Simulation summary

* tetragonal In<sub>4</sub>SbTe<sub>3</sub> [No. 139], (1 0 0) surface plane, 15.3 Å film: PBEsol work function 4.29 eV
* CuSn2 [Fm-3m], (111) surface, 14.8 Å film: r2SCAN (remark: doubtful) N(E) within ~0.2 eV of E<sub>F</sub> 0.452 states/eV per atom